{"compound": "H/Al(111) at a coverage of 14.5 atoms/nm²", "system": "recoil ejection of AlH from the surface, kick along the outward normal to the group AlH as a whole, which has 3 Al-H bonds to the surface and whose Al lies 1.58 Å below the highest atom, 0.83 nm² cell at 0 K", "method": "r2SCAN", "mean Al-H bond length between it and the substrate before the kick [Å]": 1.65, "r(Al–H) within the group, before the kick [Å]": 1.58, "pre-recoil total Bader charge of the fragment [e]": 1.49, "Bader charge on the kicked Al atom before the kick [e]": 2.18, "mean Bader charge on the bonded H neighbors before the kick [e]": -0.80}